1. (110)-oriented zircon-type LuPO₄ surface, 4.8 Å thick: DFT-PBEsol mean nearest-neighbour distance 1.662 Å, film thickness measured between the outermost atomic centers 4.251 Å, minimum nearest-neighbour distance 1.534 Å
2. TiBrCl in P4/nmm, (101) surface, 10.8 Å film: DFT (LDA) mean nearest-neighbour distance 2.596 Å, film thickness measured between the outermost atomic centers 9.566 Å, minimum nearest-neighbour distance 2.524 Å
3. (110)-oriented tetragonal AgInSe₂ surface, 8.6 Å thick: DFT (r2SCAN) mean nearest-neighbour distance 2.565 Å, film thickness measured between the outermost atomic centers 7.502 Å, minimum nearest-neighbour distance 2.496 Å
4. (111)-oriented Cu3Au-type Pt₃Mn surface, 9.1 Å thick: DFT-PBE mean nearest-neighbour distance 2.736 Å, film thickness measured between the outermost atomic centers 6.849 Å, minimum nearest-neighbour distance 2.714 Å
5. (11-20)-oriented Ge₅C surface in No. 156, 3.8 Å thick: DFT (r2SCAN) mean nearest-neighbour distance 2.149 Å, film thickness measured between the outermost atomic centers 2.924 Å, minimum nearest-neighbour distance 1.879 Å
6. CoPtAgAl in F-43m, (110) surface, 4.3 Å film: DFT-PBEsol mean nearest-neighbour distance 2.543 Å, film thickness measured between the outermost atomic centers 3.074 Å, minimum nearest-neighbour distance 2.478 Å
7. (11-20)-oriented MgBe₂As₂ surface in No. 164, 15.1 Å thick: DFT (r2SCAN) mean nearest-neighbour distance 2.348 Å, film thickness measured between the outermost atomic centers 13.51 Å, minimum nearest-neighbour distance 2.201 Å
8. BiSbSTe₂ in No. 160, 2D sheet, 3-layer: PBE+D3(BJ) mean nearest-neighbour distance 2.932 Å, vertical height h between the lowest and highest atoms 26.56 Å, average spacing between adjacent layers 9.684 Å
9. (001)-oriented orthorhombic Ca₂Sn surface, 14.4 Å thick: DFT-PBE mean nearest-neighbour distance 3.217 Å, film thickness measured between the outermost atomic centers 13.45 Å, minimum nearest-neighbour distance 3.104 Å
10. (10-10)-oriented TiCrC₂ surface in No. 166, 4.3 Å thick: DFT-PBE (remark: doubtful) mean nearest-neighbour distance 1.931 Å, film thickness measured between the outermost atomic centers 3.783 Å, minimum nearest-neighbour distance 1.832 Å
11. (010)-oriented Ta₂WMo₂ surface in No. 69, 4.6 Å thick: DFT-PBEsol mean nearest-neighbour distance 2.607 Å, film thickness measured between the outermost atomic centers 2.323 Å, minimum nearest-neighbour distance 2.514 Å
12. (010)-oriented Li₂LuBiS₄ surface in No. 12, 9.6 Å thick: DFT-PBEsol mean nearest-neighbour distance 2.530 Å, film thickness measured between the outermost atomic centers 8.024 Å, minimum nearest-neighbour distance 2.401 Å